Computed values

formula, space group, functional, remark, energy of mixing from Pt3ZnO6 and Pt3ZnS6 in the Cmmm structure [meV/atom]
orthorhombic Pt₃ZnS₄O₂, "Amm2, #38", WC, doubtful: it includes the strain energy of another functional's geometry, 73.16